First-principles data

AM05 gives RuV6Ge (No. 200) an atomic volume of 13.0 Å^3/atom. BLYP gives In3PAsSb (No. 44) an atomic volume of 32.7 Å^3/atom. PBE gives SnZnCTe (No. 24) (biaxially strained by -2% in the (001) plane) an atomic volume of 21.9 Å^3/atom. SevenNet-l3i5 (machine-learned potential) gives ordered In0.5Al0.5P (No. 115) an atomic volume of 23.6 Å^3/atom. LDA gives Ag2NaPS4 (No. 121) an atomic volume of 20.9 Å^3/atom. AM05 predicts that PtTiSi2 (No. 47) has an atomic volume of 13.8 Å^3/atom. MACE-MPA-0 (machine-learned potential) predicts that Mg2SnCdO4 (No. 44) has an atomic volume of 16.4 Å^3/atom. SevenNet-l3i5 (machine-learned potential) gives NiCoSrBaO5 (No. 47) (biaxially strained by -1.5% in the (100) plane) an atomic volume of 13.2 Å^3/atom.